First-principles data

We ran HSE03 on a two-dimensional structure of PbSe and found that its computed smallest direct gap is 1.558 eV. When HfZrS4 in P-4m2 is calculated with PW91, the volume is 20.7 Å³/atom. We ran vdW-DF on a two-dimensional structure of WNbSe4 (+1% biaxial strain in its plane) and found that its density of states within about 0.2 eV of the Fermi level is 0.541 states/eV per atom. When SnPbBa2O6 in P4/mmm (+0.5% uniaxial strain along [110]) is calculated with PET-OMAD-S (machine-learned potential), the energy relative to the unstrained cell is 0.251 meV/atom and the uniaxial stress, positive in tension is 1.063 GPa. When SnHf2GeO8 in Cmmm is calculated with DFT (LDA), the mean electron effective mass is 0.34 m_e. When GePbC in P3m1 is calculated with WC, the density of states within about 0.2 eV of the Fermi level is 0.323 states/eV per atom. We ran DFT-PBEsol on cubic CeO2 (-2% biaxial strain in the (111) plane) and found that its lattice constant a is 5.369 Å, its density is 7.396 g/cm³, its mean distance to the nearest neighbour is 2.305 Å, its shortest distance from Ce to its first shell of neighbours is 2.305 Å, its longest distance from Ce to its first shell of neighbours is 2.383 Å and its strain normal to the (111) plane is 2.338 %. When unstrained CeO2 (Fm-3m) is measured, the density is 7.22 g/cm³. When unstrained CeO2 (cerianite, Fm-3m) is measured, a = 5.411 Å. We ran DFT-PBE on cubic TiSrO3 (+2% biaxial strain in the (001) plane, other dimensions held) and found that its energy relative to the unstrained cell is 11.15 meV/atom and its mean in-plane stress, positive in tension is 7.276 GPa. We ran AM05 on GaInO3 in Cm and found that its mean electron effective mass is 0.15 m_e. We ran PET-MAD-S 1.6 (machine-learned potential) on TaSi in Cmmm and found that its shear modulus (Hill average) is 88.70 GPa, its Young's modulus (Hill average) is 226.4 GPa, its Poisson's ratio (Hill average) is 0.276, its longitudinal speed of sound in a polycrystal is 5.096 km/s, its transverse speed of sound in a polycrystal is 2.834 km/s and its elastic Debye temperature is 375.1 K. We ran DFT-PBE on SnTiBa2O6 in P4/mmm (+3% uniaxial strain along [001]) and found that its lattice constant a is 5.752 Å, its lattice constant c is 4.243 Å, its density is 6.354 g/cm³, its mean distance to the nearest neighbour is 2.197 Å, its shortest distance from Ba to its first shell of neighbours is 2.876 Å and its longest distance from Ba to its first shell of neighbours is 2.939 Å. When Al3PtLa in I4mm is calculated with PET-MAD-S 1.6 (machine-learned potential), the bulk modulus is 80 GPa.